DFT results

| Crystal | Space group | Functional | Remark | Result | expt. |
|---|---|---|---|---|---|
| cubic Mn2OsSi | No. 216 | DFT-r2SCAN | not the ground state; doubtful: the run may have ended in a false, metastable or unconverged electronic or spin state | density ρ 10.20 g/cc; mean nearest-neighbor separation 2.589 Å; a-axis lattice constant 5.979 Å; ⟨d⟩ from the Os site to its 8 NNs 2.589 Å | - |
| orthorhombic YScSn2 | No. 38 | DFT-r2SCAN | - | density ρ 5.986 g/cc; mean nearest-neighbor separation 3.012 Å; a-axis lattice constant 4.218 Å; lattice parameter b 4.384 Å; c 11.14 Å; ⟨d⟩ from the Sn site to its 9 NNs 3.113 Å | - |
| tetragonal AgNaCdSiS4 | No. 82 | DFT-r2SCAN | - | density ρ 3.584 g/cc; mean nearest-neighbor separation 2.313 Å; a-axis lattice constant 5.516 Å; c 12.17 Å; ⟨d⟩ from the Na site to its 4 NNs 2.674 Å | - |
| tetragonal ordered TiGa0.2Al0.8 | No. 123 | DFT-r2SCAN | - | density ρ 4.344 g/cc; mean nearest-neighbor separation 2.803 Å; a-axis lattice constant 2.806 Å; c 20.25 Å; ⟨d⟩ from the Ga site to its 12 NNs 2.798 Å | - |
| trigonal Ca2MgO3 | No. 164 | DFT-HSE06 | - | density ρ 3.444 g/cc; mean nearest-neighbor separation 2.284 Å; a-axis lattice constant 3.258 Å; c 7.996 Å; ⟨d⟩ from the Mg site to its 6 NNs 2.217 Å | - |
| rhombohedral ordered Na0.8K0.2H | No. 166 | DFT-r2SCAN | - | density ρ 1.473 g/cc; mean nearest-neighbor separation 2.464 Å; a-axis lattice constant 3.500 Å; c 43.38 Å; ⟨d⟩ from the Na site to its 6 NNs 2.441 Å | - |
| orthorhombic Mo4Pt3Rh | No. 35 | DFT-r2SCAN | - | density ρ 14.88 g/cc; mean nearest-neighbor separation 2.718 Å; a-axis lattice constant 5.459 Å; lattice parameter b 8.905 Å; c 4.919 Å; ⟨d⟩ from the Rh site to its 12 NNs 2.762 Å | - |
| trigonal AgCuAl | No. 164 | DFT-r2SCAN | - | density ρ 7.616 g/cc; mean nearest-neighbor separation 2.643 Å; a-axis lattice constant 4.325 Å; c 5.340 Å; ⟨d⟩ from the Ag site to its 14 NNs 2.834 Å | - |
| tetragonal SnCl4 | No. 121 | HSE06+D3 | - | density ρ 2.515 g/cc; mean nearest-neighbor separation 2.290 Å; a-axis lattice constant 5.611 Å; c 10.93 Å; ⟨d⟩ from the Sn site to its 4 NNs 2.290 Å | - |
| tetragonal Sr2BaCd | No. 99 | DFT-r2SCAN | - | density ρ 3.759 g/cc; mean nearest-neighbor separation 3.716 Å; a-axis lattice constant 4.222 Å; c 10.53 Å; ⟨d⟩ from the Cd site to its 8 NNs 3.574 Å | - |
| trigonal PbSiC | No. 164 | DFT-PBEsol | - | density ρ 6.543 g/cc; mean nearest-neighbor separation 2.040 Å; a-axis lattice constant 3.757 Å; c 10.27 Å; ⟨d⟩ from the Pb site to its 3 NNs 2.495 Å | - |
| monoclinic ordered GaSe0.5S0.5 | No. 8 | r2SCAN+D3(BJ) | - | density ρ 4.475 g/cc; mean nearest-neighbor separation 2.383 Å; a-axis lattice constant 10.02 Å; lattice parameter b 3.694 Å; c 5.241 Å; β (conventional cell) 106.7 deg | - |
| tetragonal Rb5AuI4 | No. 139 | DFT-r2SCAN | - | density ρ 3.817 g/cc; mean nearest-neighbor separation 3.618 Å; a-axis lattice constant 5.188 Å; c 36.59 Å; ⟨d⟩ from the Rb site to its 6 NNs 3.666 Å | - |
| orthorhombic Cs2TeI3Cl3 | No. 42 | DFT-r2SCAN | - | density ρ 3.995 g/cc; mean nearest-neighbor separation 2.999 Å; a-axis lattice constant 11.22 Å; lattice parameter b 11.25 Å; c 11.60 Å; mean nearest-neighbour distance of I 2.946 Å | - |
| tetragonal V2ZnCu | No. 99 | DFT-r2SCAN | - | density ρ 7.319 g/cc; mean nearest-neighbor separation 2.502 Å; a-axis lattice constant 3.055 Å; c 5.612 Å; ⟨d⟩ from the Zn site to its 14 NNs 2.757 Å | - |
| trigonal CsGaAsH | No. 156 | DFT-r2SCAN | - | density ρ 4.705 g/cc; mean nearest-neighbor separation 2.136 Å; a-axis lattice constant 4.138 Å; c 6.628 Å; ⟨d⟩ from the As site to its 3 NNs 2.513 Å | - |
| cubic Sn3MnO | No. 221 | DFT-r2SCAN | - | density ρ 6.752 g/cc; mean nearest-neighbor separation 2.554 Å; a-axis lattice constant 4.718 Å; ⟨d⟩ from the Sn site to its 2 NNs 2.359 Å | - |
| cubic MgCuPtAl | No. 216 | DFT-r2SCAN | - | density ρ 8.957 g/cc; mean nearest-neighbor separation 2.652 Å; a-axis lattice constant 6.125 Å; ⟨d⟩ from the Cu site to its 8 NNs 2.652 Å | - |
| tetragonal AgCu4 | No. 87 | DFT-r2SCAN | - | density ρ 9.507 g/cc; mean nearest-neighbor separation 2.542 Å; a-axis lattice constant 5.864 Å; c 3.678 Å; ⟨d⟩ from the Ag site to its 12 NNs 2.633 Å | - |
| rhombohedral Sb3GaS3Se3 | No. 146 | DFT-PBEsol | - | density ρ 4.982 g/cc; mean nearest-neighbor separation 2.551 Å; a-axis lattice constant 6.826 Å; c 19.04 Å; ⟨d⟩ from the Sb site to its 6 NNs 2.818 Å | - |
| layered LiCoO2 | R-3m | DFT-PBEsol | - | density ρ 5.149 g/cc; mean nearest-neighbor separation 1.951 Å; a-axis lattice constant 2.815 Å; c 13.80 Å; ⟨d⟩ from the Co site to its 6 NNs 1.908 Å | density = 5.05 g/cm³ (layered rhombohedral), a = 2.816, c = 14.016 Å (powder, cathode from discharged cell, before storage, X-ray diffraction) |
| rhombohedral NiGeF6 | No. 148 | DFT-PBEsol | - | density ρ 4.396 g/cc; mean nearest-neighbor separation 1.838 Å; a-axis lattice constant 4.942 Å; c 13.14 Å; ⟨d⟩ from the Ni site to its 4 NNs 1.992 Å | - |
| MgCd3Se2S2 | Cmm2 | DFT-r2SCAN | - | density ρ 4.593 g/cc; mean nearest-neighbor separation 2.527 Å; a-axis lattice constant 8.412 Å; lattice parameter b 8.430 Å; c 5.950 Å; avg. distance from S to its 4 NNs 2.537 Å | - |
| cubic Cr2MoCo | No. 225 | DFT-PBEsol | doubtful | density ρ 8.845 g/cc; mean nearest-neighbor separation 2.508 Å; a-axis lattice constant 5.793 Å; ⟨d⟩ from the Co site to its 8 NNs 2.508 Å | - |